DFT results

## TlZn$_{2}$RhSe$_{4}$ in P3m1
HSE results
calculated bandgap: 1.13 eV

## Ag$_{2}$BiIClF$_{3}$ in P$\bar{1}$
HSE results
calculated bandgap: 2.97 eV

## Cs$_{2}$Mg$_{2}$CoSb$_{3}$O$_{12}$ in P$\bar{1}$
HSE results
calculated bandgap: 3.98 eV

## NaZn$_{2}$AlO$_{4}$ in Pmn2$_{1}$
HSE results
calculated bandgap: 4.06 eV

## Sc$_{3}$ZrC$_{3}$ in I4$_{1}$32
r²SCAN results
calculated bandgap: 0.00 eV

## Cd2SeS in I41/amd
HSE results
calculated bandgap: 0.66 eV

## DyRuB$_{2}$ in Pnma
GGA-PBEsol results
remark: 4f levels left out
calculated bandgap: 0.00 eV

## ZrVB$_{4}$ in Pbam
r²SCAN results
calculated bandgap: 0.00 eV

## Na2Cu2MgZnTe4 in Pm
HSE06 with spin-orbit coupling results
calculated bandgap: 1.60 eV

## Y$_{7}$Co$_{6}$Al$_{5}$ in C2/m
r²SCAN results
calculated bandgap: 0.00 eV

## CaY2Be2P4ON10 in Pc
HSE results
calculated bandgap: 4.37 eV

## K$_{3}$Sr$_{16}$Sm$_{5}$As$_{2}$S$_{22}$ in Immm
HSE results
remark: 4f levels left out
calculated bandgap: 1.90 eV